Formula; Symmetry; Functional; Mean free path of electrons at 300 K in r2SCAN [nm]
TiRe2; I4/mmm; phonons alone in r2SCAN, at 300 K; 11.0
LiOs2Be7Si2; P3m1; phonons alone in r2SCAN, at 300 K; 6.7